DFT results

Compound & System & Theory & Remark & Result \\
\hline
amorphous Al2O3 on amorphous SiO2 & O atom (bonded to 1 Si at 1.77 Å and 2 Al at 1.89 to 1.92 Å; 1.7 Å from the defect's centre; 0.4 Å into the amorphous SiO2 from the interface) at an O vacancy (charge +2; 1.2 Å into the amorphous Al2O3 from the interface) in a stack & PBEsol ΔSCF on HSE06 geometries & atoms' shifts narrowly missed their lab check; one small model of the interface; includes a wider rearrangement of the stack & defect-induced shift in the O 1s binding energy of the same atom 3.52 eV; initial-state O 1s binding energy shift relative to the same atom in the defect-free structure 3.84 eV; final-state component of the O 1s CLS vs. the same atom in the defect-free cell -0.32 eV \\
amorphous Ga2O3 (a-Ga2O3) & O atom (neighbours Ga at 1.89 Å (which has 5 O), Ga at 1.89 Å (3 O), Ga at 1.92 Å (6 O); 2.79 Å from the defect) at interstitial H (charge -1; as H on metal; nearest metals Ga at 1.6 Å, Ga at 2.4 Å, Ga at 2.6 Å, Ga at 2.9 Å and Ga at 2.9 Å) & r²SCAN ΔSCF & not checked against measurements; a learned potential made the glass; the structure isn't a minimum in HSE06; usually not the lowest form at this charge; without the cell's charged background, about 0.2 eV higher per unit of positive charge & O 1s binding energy relative to the average for oxygen in the defect-free film -0.45 eV \\